{"formula": "H/Si(100)-(2×1) at 1 ML coverage (one H on each dimerized Si)", "case": "band of the scissor of CH2 bonded to C and N (mixed with the antisymmetric deformation of CH3 bonded to C; antisymmetric deformation of CH3 bonded to N; 2 modes per cell) at the reacting site after the step Si-H* + Hf(NEtMe)4 → Si-Hf(NEtMe)3* + HNEtMe, simulation cell of 1.2 nm²", "xc": "DFT (PBEsol)", "remark": "the product may have lower forms", "harmonic wavenumber (intensity-weighted mean) [cm-1]": 1416}
{"formula": "α-cristobalite SiO2(101) with 4.9 single silanols per nm²", "case": "band of the umbrella of CH3 bonded to Ga (2 modes per cell) at the reacting site after the step O-H* + GaMe3 → O-GaMe2* + CH4, 1.6 nm² cell", "xc": "DFT (PBEsol)", "remark": "such values missed their lab check in r2SCAN+rVV10; the product may have lower forms", "harmonic wavenumber (intensity-weighted mean) [cm-1]": 1177}